DFT results

Fe8TaZr3 in No. 160, (10-14)-oriented surface by r²SCAN => specific surface energy 2.54 J m⁻²
Gd4SiS3 in No. 166, (01-18)-oriented surface by r²SCAN => specific surface energy 0.72 J m⁻²
GaY2Te in No. 166, (10-17)-oriented surface by r²SCAN => specific surface energy 0.89 J m⁻²
Zr2HfC in No. 166, (10-17)-oriented surface by r²SCAN => specific surface energy 1.77 J m⁻²
gamma titanium aluminide, (101)-oriented surface by r²SCAN => specific surface energy 1.80 J m⁻²
chalcopyrite lithium indium telluride in No. 122, (101)-oriented surface by r²SCAN => specific surface energy 0.35 J m⁻²
Co2YB2C in No. 139, (114)-oriented surface by r²SCAN => specific surface energy 2.11 J m⁻²
In2ZnSiN4 in No. 121, (112)-oriented surface by r²SCAN (remark: may be polar) => specific surface energy 2.24 J m⁻²